HSE06 predicts that the (100) facet of BaIrSnGe [P4/nmm, no. 129] (8.4 Å film) (remark: doubtful: it includes the strain energy of another functional's geometry) has a surface energy γ of 0.63 J/m2.
GGA-PBEsol predicts that a sheet of W2SnS4Se2 (remark: doubtful) has an electron affinity χ of 5.10 eV.
rev-vdW-DF2 gives Ba₂Bi₂O₂Te₃ [C2/m, no. 12] a calculated largest gap near EF of 1.179 eV and a calculated HOMO-LUMO gap of 1.179 eV.
r²SCAN gives Ca₄GeTe₃S₂ [P1, no. 1] an energy at which optical absorption first reaches 10 per micrometre of 2.849 eV, an optical reflectance for 589 nm light of 25.12 %, an Im(ñ) at 589 nm of 0.000, a n(193 nm) of 1.736 and an Im(ñ) at 193 nm of 1.851.
GGA-PBEsol predicts that Mg2Cd2HgSeTe4 [C2] has a bulk modulus B of 41 GPa.
optB86b-vdW gives La₆RhSb₂ [P31m, no. 157] an average DOS within approximately ±0.4 eV of the Fermi level of 1.178 states/eV per atom.
PET-OMat-S (machine-learned potential) predicts that SrNiCu₂ [R3m, no. 160] has a lowest zone-center optical phonon frequency (negative if imaginary) of 66.77 cm⁻¹.
r²SCAN+SOC predicts that the neutral In_Ga defect (site 2 of 3) in InGa₅Sb₆ [R3, no. 146] (24-atom cell) has a calculated HOMO-LUMO gap of 0.000 eV.
HSE06 predicts that Mg substituting for Bi (5-fold site) in UBi2 [P4/nmm] (12.5% Mg) (remark: not the ground state) has an average DOS within approximately ±0.4 eV of the Fermi level of 0.535 states/eV per atom, a spin polarisation in the vicinity of the Fermi level of 42.03 %, a net magnetic moment of the simulation cell (spin only) of 10.72 μB and a largest single-site spin moment (m_max) of 2.615 μB.
GGA-PBEsol gives Pb₂HgS₃ [C2/m, no. 12] a bulk modulus B of 48 GPa.
HSE06@PBE gives the (100) surface of In3Ga2P5 [C2] (18.0 Å film) a VBM depth below vacuum of 4.92 eV.
r²SCAN predicts that the Ni_Ga defect in Ga₂Te₅ [I4/m, no. 87] (1 in 8) has a net magnetic moment of the simulation cell (spin only) of 3 μB and a largest single-site spin moment (m_max) of 1.293 μB.
rMS-RPBEl gives the (100) facet of GaI₂ [C2, no. 5] (16.5 Å film) a VBM depth below vacuum of 6.42 eV.
HSE12s predicts that Zr₂Co₂Cu [P4/mbm, no. 127] has a calculated energy band gap of 0.00 eV.
HSE06 predicts that HfTiCoIn [P4mm, no. 99] (remark: doubtful: it includes the strain energy of another functional's geometry) has an E_f of -0.26 eV per atom.
HISS gives a (001) film of ZrGa2Al3 (about 12 Å thick (on the ordered crystal's own axes)) an average DOS within approximately ±0.2 eV of the Fermi level of 0.254 states/eV per atom.
rev-vdW-DF2 gives the (110) facet of TaW₅Mo₄ [P4/mmm, no. 123] (4.5 Å film) (remark: doubtful) an average DOS within approximately ±0.2 eV of the Fermi level of 1.050 states/eV per atom.
GGA-PBEsol gives the (010) facet of CrMnSb₂O₈ [Cmmm, no. 65] (9.9 Å film) (remark: not the ground state) an average DOS within approximately ±0.2 eV of the Fermi level of 0.099 states/eV per atom, a spin polarisation in the vicinity of the Fermi level of 43.77 % and a largest single-site spin moment (m_max) of 3.331 μB.
r²SCAN predicts that the (110) surface of Ta2NbRu3 [P4/mmm] (4.3 Å film) has a nearest-neighbor distance averaged over all atoms of 2.586 Å, a z_max − z_min of the slab's atomic positions of 2.178 Å and a closest atom–atom distance of 2.552 Å.
GGA-PBEsol gives a neutral O vacancy (site 2 of 4) in Ti3GeO8 [P2] (24-atom cell, from the pure elements) a defect formation energy of 4.85 eV.
MACE-MPA-0 (machine-learned potential) predicts that the Rh_Ge defect in rutile GeO₂ [P4₂/mnm, no. 136] (1 in 8) has a substitutional energy of 3.09 eV.
r²SCAN gives the Al_Zn defect (site 2 of 2) in Zn₂SnGeO₆ [R3, no. 146] (1 in 8) a lattice parameter along the a axis of 5.139 Å, a unit-cell edge length c of 13.75 Å, a doped-site bond distance d_avg, averaged over the 3 nearest neighbours of 1.879 Å and a relative change in volume per atom of 0.731 %.
r²SCAN+D3(BJ) predicts that Cs₃ZnH₅ [I4/mcm, no. 140] has a calculated largest gap near EF of 3.062 eV and a calculated HOMO-LUMO gap of 3.062 eV.
GGA-PBEsol predicts that the (110) facet of La₂NiSn₄ [Amm2, no. 38] (6.4 Å film) has an E_vac − EF of 3.71 eV.
GGA-PBEsol predicts that the (100) facet of Cs₄RhO₄ [I4/m, no. 87] (8.6 Å film) (remark: not the ground state) has a VBM depth below vacuum of 1.84 eV.
r²SCAN predicts that IrO₃ [R3̄c, no. 167] has an E_f of -0.61 eV per atom.
GGA-PBEsol predicts that Au3Zn [P-6m2] (remark: doubtful) has an average DOS within approximately ±0.4 eV of the Fermi level of 0.392 states/eV per atom.
LDA predicts that the neutral Va_Ge defect (site 2 of 15) in Ge₁₅C [P1, no. 1] (32-atom cell) has an average DOS within approximately ±0.4 eV of the Fermi level of 0.192 states/eV per atom.
r²SCAN predicts that the Au_Pt defect in Pt₃NiSe₈ [R3̄m, no. 166] (1 in 12) (remark: doubtful: it includes the strain energy of another functional's geometry) has a substitutional energy of 1.84 eV.
SCAN+rVV10 gives the (110) facet of TiMo₃ [Fm3̄m, no. 225] (11.0 Å film) an E_vac − EF of 4.62 eV.
r²SCAN gives the Ga_In defect (next to 4 Au, 3 Sb and 3 Sn) in Au₄In₃SnSb₄ [Cm, no. 8] (1 in 9) a lattice parameter along the a axis of 8.049 Å, a b-axis lattice constant of 4.662 Å, a unit-cell edge length c of 16.31 Å, a doped-site bond distance d_avg, averaged over the 10 nearest neighbours of 3.083 Å and a relative change in volume per atom of -0.586 %.
TASK predicts that the Ge_Al defect in YAlC [Cmcm, no. 63] (1 in 12) has an average DOS within approximately ±0.4 eV of the Fermi level of 0.158 states/eV per atom.